DFT results

anatase TiO2 with 1 Sr for Ti and 2 Ta for Ti in 16 formula units (lowest arrangement found, stress-free, space group C2) was studied in r²SCAN+rVV10 (remark: not checked against measurements), where its mean Ta–X distance (X = bonded atom) equals 1.961 Å, its shortest Ta–X bond (X = any bonded atom) equals 1.890 Å, its Ta-site ECoN equals 5.9, its largest Ta displacement magnitude u_max from ideal positions equals 0.19 Å, its mean Ti–X distance (X = bonded atom) equals 1.940 Å and its shortest Ti–X bond (X = any bonded atom) equals 1.756 Å. Within r²SCAN+rVV10, (Be, Ta) co-doped rutile TiO2 with 1 Be and 2 Ta on Ti sites in 8 formula units (most stable configuration found, cell and ions fully relaxed, Cm symmetry) (remark: not checked against measurements; the rutile cell is partly reconstructed) is found to have a mean Ta–X distance (X = bonded atom) of 1.973 Å, a shortest Ta–X bond (X = any bonded atom) of 1.886 Å, a Ta-site ECoN of 5.7, a largest Ta displacement magnitude u_max from ideal positions of 0.17 Å, a mean Ti–X distance (X = bonded atom) of 1.942 Å and a shortest Ti–X bond (X = any bonded atom) of 1.808 Å.